Computed values

r2SCAN gives La3YCu2O8 in P4mm an E_f of -2.89 eV atom⁻¹.
r2SCAN predicts that Ce5YN6 in C2/m has an electric field gradient Vzz at Y of 0.28 ×10²¹ V/m² and an asymmetry parameter of the electric field gradient at Y of 0.09.